Computed values

When the gas-phase reaction BMe2(NHMe) → BHMe2 + HN=CH2 is calculated with ωB97M(2)//PBE0-D3(BJ) (remark: not checked against measurements), the enthalpy of activation at 298 K (one step) is 256.7 kJ/mol.
When the dissociation of Al(CH3CH(CH2)CH3)Cl2* into Al(CH3CH(CH2)CH3)Cl* and Cl* on Al-terminated RuAl(100) is calculated with harmonic transition-state theory on r2SCAN+rVV10//rev-vdW-DF2 (remark: the same calculation in rev-vdW-DF2 missed its lab check on barriers), the log10 of the rate constant of the forward reaction in s⁻¹ at 200 °C is 6.4, the log10 of the rate constant of the forward reaction in s⁻¹ at 300 °C is 7.5, the log10 of the rate constant of the forward reaction in s⁻¹ at 400 °C is 8.4, the log10(k_rev/s⁻¹) at 300 °C, per site at unit coverages is 12.2 and the log10 of the reaction probability per gas-surface collision at 300 °C is 0.0.
When As on Si's site next to a vacancy of C in 4H-SiC (P63mc) (in its lowest form at each charge) is calculated with DD-r2SCAN (remark: not checked against measurements), the P_min (q = 0), lowest principal value of the elastic dipole tensor Pij (P > 0 for expansion) is -12.6 eV, the intermediate principal elastic dipole component, charge 0 (sign convention: positive = expansive) is 5.0 eV and the largest principal value of the elastic dipole tensor in charge state 0 (positive for lattice expansion) is 13.8 eV.
When a surface O atom (bonded to 3 Zr, and to Si of the adsorbate; 0.7 Å below the adsorbate-free surface's top heavy atom) beside reacted Si(nPr)Cl3 (split into C3H7Cl2Si (on O and Zr) and Cl (on Zr)) on surface-hydroxylated m-ZrO2(-111) (4.5 OH_br/nm²) (coverage 0.75 per nm²) is calculated with r2SCAN on r2SCAN+rVV10 geometries (remark: other products may be lower), the Bader charge on O in the ground state is -1.50 e and the atoms-in-molecules (AIM) charge on O with the core vacancy present and its charge counted is -0.91 e.
When the gas-phase reaction Ir(acac)(cod) → Ir(CH3)(cod) + CH3C(O)CHCO (acac: acetylacetonate, cod: 1,5-cyclooctadiene) is calculated with transition-state theory on r2SCAN-D4//PBE0-D3(BJ) with Lindemann falloff (remark: the same calculation in ωB97M-V missed its lab check on main-group rates; the saddle lies below the separated products; a bond opens before this saddle, over an unknown barrier), the log₁₀ kub (s⁻¹), upper bound at T = 300 °C and p(N2) = 100 Pa is -6.9.
When an isolated system of one neutral argon atom and one neutral hafnium atom (lowest electronic state found, positive if the Hf end is positive) is calculated with scalar-relativistic r2SCAN, the dipole moment at a separation of 0.3 Å is -1.86 D, the dipole moment at a separation of 0.35 Å is -3.55 D, the dipole moment at a separation of 0.4 Å is -2.67 D, the dipole moment at a separation of 0.45 Å is -3.59 D, the dipole moment at a separation of 0.5 Å is -3.61 D and the dipole moment at a separation of 0.6 Å is -3.37 D.
When the reaction C4H12NOSi* + H* → C4H13NOSi at a full inhibitor layer of bis(dimethylamino)dimethylsilane (bound by SiMe2(NMe2)2 + H* → SiC4H12N* + C2H7N; 1.7 per nm²) on amorphous HfO2 with 6.7 OH per nm² (1.19 nm² cell) is calculated with transition-state theory on rev-vdW-DF2//r2SCAN+rVV10 (remark: r2SCAN+rVV10 missed its lab check on layers' densities and losses; one patch of a glass that a learned potential made), the Arrhenius activation energy for the forward reaction (250 °C) is 1.01 eV, the log10 of the forward rate constant in s⁻¹ at 250 °C is 1.6, the log10 of the reverse rate constant in s⁻¹ at 250 °C is 12.9, the activation energy from the local Arrhenius slope for gaseous product desorption at 250 °C is 1.31 eV and the log10 of the desorption rate constant of the gaseous product in s⁻¹ at 250 °C is 7.6.
When interstitial H (charge -1; 2.2 Å into the amorphous Al2O3 from the interface; nearest its centre are H at 0.0 Å, Al at 1.7 Å and Al at 1.9 Å) in a stack of Al2O3 on SiO2 (both amorphous) is calculated with PBEsol on HSE06 geometries (remark: atoms' shifts narrowly missed their lab check; one small model of the interface; includes a wider rearrangement of the stack), the Si 2p ΔBE due to the defect (initial state, single atom, r = 3.2 Å from the defect centre) is -0.22 eV, the defect-induced initial-state O 1s binding-energy shift for one atom 3.4 Å from the defect center (lower-valued of 2 site types at that distance) is -0.40 eV, the defect-induced chemical shift of the oxygen 1s binding energy (initial state, one atom, higher-valued of 2 environments at 3.4 Å from the defect centre) is -0.30 eV and the Al 2p ΔBE due to the defect (initial state, single atom, r = 3.5 Å from the defect centre) is -0.61 eV.
When a Ga atom (with a share of the trapped electrons; neighbours O at 1.94 and 1.94 Å; H at 1.76 Å; nearest metal In at 2.77 Å; 1.76 Å from the defect) at an O vacancy holding one H (charge -1; as H on metal; the missing O was bonded to 3 In and 1 Ga; nearest metals In at 2.1 Å, Ga at 2.2 Å, In at 2.5 Å, In at 2.7 Å and In at 3.7 Å) in indium gallium oxide (amorphous, 3 In per 1 Ga) is calculated with HSE06 ΔSCF on r2SCAN geometries (remark: not checked against measurements; a learned potential made the glass; it may ionize in a larger cell; metals trap two of the electrons, and in HSE06 such forms are almost never as stable as charge +1; without the cell's charged background, about 0.2 eV higher per unit of positive charge), the Ga 2p core-level binding energy shift relative to the Ga average in the defect-free film is -0.63 eV.
When hydroxylated α-Al2O3(0001) (15.3 bridging OH per nm²) with adsorbed SiH3(NiPr2) (coverage 0.73 per nm², intact) is calculated with r2SCAN+rVV10 (remark: not checked against measurements), the E_ads (negative for stable adsorption) is -0.68 eV.
We ran scalar-relativistic r2SCAN on an isolated system of one neutral cobalt atom and one neutral iodine atom (lowest electronic state found, classical scattering by the repulsive part of the potential, Co striking I at rest, by laboratory energy) (remark: not checked against measurements) and found that its nuclear contribution to the stopping cross section at 146 eV is 277 eV Å², its nuclear contribution to the stopping cross section at 439 eV is 530 eV Å², its nuclear contribution to the stopping cross section at 1464 eV is 964 eV Å² and its nuclear contribution to the stopping cross section at 4393 eV is 1530 eV Å².
We ran HSE06 on Sn on In's site with added H near the interface of amorphous Al2O3 on amorphous In3GaZn2O8 (0.0 Å into the amorphous Al2O3 from interface 1) (remark: one site in one model; one charge is only metastable; the glass itself may hold the carrier; this method missed its lab check) and found that its ε(+2/0) − E_VBM, a-In3GaZn2O8 is 2.91 eV and its ε(+1/0) − E_VBM, a-In3GaZn2O8 is 2.33 eV.
We ran rev-vdW-DF2 on atomic Cl adsorbed on bare θ-TaN(0001), ending in Ta (coverage 1.12 per nm²) (remark: the surface is metastable, as it has a lower form) and found that its shortest interfacial Cl-Ta bond, adsorbate Cl to substrate Ta is 2.52 angstrom.
When gaseous GaMe(OMe) (name: methoxo(methyl)gallium) is calculated with r2SCAN-D4//ωB97X-D3(BJ) (remark: not checked against measurements), the first vertical ionization energy is 7.64 eV, the adiabatic ionization energy (AIE) is 6.69 eV, the vertical EA is 0.91 eV, the adiabatic EA is 1.34 eV and the vertical detachment energy (VDE) of the anion is 1.58 eV.
When the ligand redistribution IrF6(g) + AlI3(g) → IrF5I(g) + AlFI2(g) is calculated with PBE0-D3(BJ)//ωB97X-D3(BJ) (remark: not checked against measurements; strong spin-orbit coupling is left out), the ΔHr(T = 298 K) is -97.9 kJ/mol.
When butylphosphonic acid adsorbed on a-SiO2 with a surface OH coverage of 4.1 per nm² (1.45 nm² cell, gas at 10 Pa) is calculated with transition-state theory on ωB97M-V//r2SCAN+rVV10 (remark: not checked against measurements; one patch of a glass that a learned potential made; the slab has a lower form), the log10 of the equilibrium fractional coverage by the intact molecule at 250 °C, ignoring reactions is -2.0.
When the initial uptake of tetrakis(tert-butoxo)hafnium after the inhibitor (dimethylamino)trimethylsilane (100 Pa; a layer with a one-molecule gap in each cell wherever it stays) on bare ruthenium(0001) versus amorphous HfO2, OH coverage 6.7 nm⁻² (precursor at 10 Pa) is calculated with transition-state theory on rev-vdW-DF2//r2SCAN+rVV10 (no better than guessing on published processes) (remark: this method missed its lab check on sticking probabilities; first steps on ideal surfaces, not a film's selectivity; one patch of a glass that a learned potential made; this approach missed its lab check on selectivity; uptake on HfO2 is rough; uptake on Ru(0001) may be too high), the log10(R_Ru(0001)/R_HfO2) for uptake at 150 °C is 13.9 and the log10(R_Ru(0001)/R_HfO2) for uptake at 250 °C is 11.5.
When hexagonal LuPt2B (P6222) (r2SCAN structure) is calculated with LAK + Boltzmann transport with a constant relaxation time (remark: the same calculation in r2SCAN missed its lab check on Hall coefficients for a constant mean free path; the mean Hall coefficient's sign depends on the scattering that is assumed), the ordinary Hall coefficient for B ∥ a and ωcτ ≪ 1 at 295 K (RH < 0 for electrons) is -6.34 ×10⁻¹⁰ m³/C, the 295 K low-field ordinary Hall coefficient (B along c, electrons negative, holes positive) is 8.69 ×10⁻¹⁰ m³/C and the low-field ordinary Hall constant at 295 K, averaged over field directions (positive if hole-like) is -1.33 ×10⁻¹⁰ m³/C.
We ran CCSD(T)//ωB97X-D3(BJ) on the gas-phase ion-pair formation e⁻ + Ti(SH) → Ti⁺ + SH⁻ + e⁻ (remark: not checked against measurements) and found that its Eth (thermochemical, 0 K) is 7.83 eV.
We ran r2SCAN on a Zn atom (bonded to 4 O; 3.89 Å from the defect) at interstitial H (charge +1; as a hydroxyl; nearest metals Zn at 2.7 Å, In at 2.7 Å, In at 2.9 Å, Zn at 3.0 Å and In at 3.2 Å) in indium zinc oxide (amorphous, 2 In per 1 Zn) (remark: such values missed their lab check; a learned potential made the glass) and found that its QCC C_Q for Zn-67 is -21.9 MHz and its EFG asymmetry parameter η is 0.57.
When Fe substituting for Mo at the unstable stacking fault for 1/2[1-11] slip on (110) in cubic molybdenum (Im-3m) is calculated with RPBE on r2SCAN geometries (remark: not checked against measurements), the ΔE_seg (site adjacent to the fault plane, nearest position, negative = segregation favored) is -0.364 eV.
We ran PBEsol + Boltzmann transport with a constant mean free path on LaIr2 (Fd-3m) (r2SCAN structure) (remark: the same calculation in r2SCAN missed its lab check) and found that its ordinary RH at 295 K (low-field limit, negative if electron-like) is -2.89 ×10⁻¹⁰ m³/C.
We ran LAK on r2SCAN geometries on a Ga atom (bonded to 4 O; 3.89 Å from the defect) at an O vacancy holding two H (charge +2; as one H on metal and a hydroxyl; the missing O was bonded to 1 Ga and 3 Zn; nearest metals Ga at 1.9 Å, Zn at 1.9 Å, Zn at 2.1 Å, Zn at 2.8 Å and Zn at 3.3 Å) in amorphous Ga-Zn oxide (Ga:Zn = 1:2) (remark: such values missed their lab check; a learned potential made the glass; the sign means little, as η is near 1) and found that its ⁷¹Ga QCC (C_Q) is 16.3 MHz.
When the reaction Cl* + H* → HCl(g) (recombinative desorption) at two bonded surface atoms (Ge-Cl and Ge-H) on H-terminated Si(110) except at the reaction site (1.25 nm² cell) is calculated with transition-state theory on HSE06-D3(BJ)//r2SCAN+rVV10 with a CCSD(T) cluster correction (remark: r2SCAN+rVV10 missed its lab check on barriers; the products lie above the transition state), the log₁₀ of the first-order rate constant for barrier crossing at 400 °C, in s⁻¹ is -3.1, the log₁₀ of the first-order rate constant for barrier crossing at 600 °C, in s⁻¹ is 0.7, the log₁₀ of the first-order rate constant for barrier crossing at 800 °C, in s⁻¹ is 3.1 and the log₁₀ of the first-order rate constant for barrier crossing at 1000 °C, in s⁻¹ is 4.7.
When one HCl molecule in hydrogenated amorphous silicon carbide (a-SiC:H, 42 at.% H, Si40C44H60 cell) (at one cell's lowest site, centred 2.25 Å from the nearest atom of the undisturbed glass, closest contact H to C 1.79 Å) is calculated with rev-vdW-DF2 on r2SCAN+rVV10 geometries (remark: not checked against measurements; the glass is a bond-switching model; for the intact gas, which may also react with the glass), the gas insertion energy E_ins (w.r.t. the free gas, negative for binding) is -0.18 eV.
We ran harmonic transition-state theory on optB88-vdW//rev-vdW-DF2 on adsorbed NH3 + adsorbed O → adsorbed NH2 + adsorbed OH on Si-terminated tetragonal MoSi2(112) (remark: the same calculation in rev-vdW-DF2 missed its lab check on barriers; the surface itself rearranges; the barrier may be too low, as DFT didn't follow the whole path) and found that its log10(k_rev/s⁻¹) at 300 °C, per site at unit coverages is 5.2.
We ran r2SCAN on an In atom (bonded to 5 O; to 4 O without the defect; 3.80 Å from the defect) at an O vacancy holding two H (charge +2; as one H on metal and a hydroxyl; the missing O was bonded to 3 In; nearest metals In at 1.9 Å, In at 2.1 Å, In at 2.3 Å, In at 3.1 Å and Ga at 3.3 Å) in amorphous In-Ga-Zn oxide (In:Ga:Zn = 2:1:1) (remark: not checked against measurements; a learned potential made the glass; without the cell's charged background, about 0.2 eV higher per unit of positive charge; with the core hole its sign may differ) and found that its In 1s binding energy shift in the initial-state approximation, relative to the In mean in the pristine film is 0.42 eV and its ΔEB(In 1s, initial state) with respect to the same site in the defect-free cell is 0.24 eV.
When Ni/TiN(100) (single adatom, bare surface) is calculated with rev-vdW-DF2 (remark: the same calculation in r2SCAN+rVV10 missed its lab check on metal adatoms; the program warned about an electronic state), the E_ads (vs. isolated atom, negative = bound) is -2.980 eV.
We ran ωB97M-V/SMD//B3LYP-D4 on Ge–H bond cleavage by F⁻ in the germanium cluster model Ge(GeH3)F2–H in aqueous solution (3 further explicit waters, etchant at 1 mol/L, associative path) (remark: this method missed its lab check; no saddle was found, so a constrained structure stands in for it) and found that its electronic energy of the first transition state (Ge-F bond formation) relative to the separated reactants is -27.7 kJ/mol.
When the surface step IrCl3* + H* → IrCl2* + HCl* on the (111) face of iridium is calculated with r2SCAN+rVV10//rev-vdW-DF2 (remark: the same calculation in rev-vdW-DF2 missed its lab check; only an estimate, as no saddle converged), the activation energy Ea (reference: reactants adsorbed separately) is 1.14 eV.
We ran binary-encounter-Bethe (BEB) theory on Hartree-Fock orbitals with an ωB97M-V threshold on gaseous InBrI (name: bromoiodoindium) (remark: not checked against measurements) and found that its total electron-impact ionization cross section at 70 eV is 13.0 Å², its total electron-impact ionization cross section at 100 eV is 12.1 Å², its total electron-impact ionization cross section at 200 eV is 9.18 Å², its total electron-impact ionization cross section at 500 eV is 5.29 Å² and its total electron-impact ionization cross section at 1000 eV is 3.20 Å².
We ran r2SCAN+rVV10 on Be+Si co-substituted AlN in the zinc blende structure (cation site fractions: Be 12.5%, Si 12.5%) (stress-free, one quasi-random Al36Be6Si6N48 cell) and found that its V per cation is 19.81 Å³.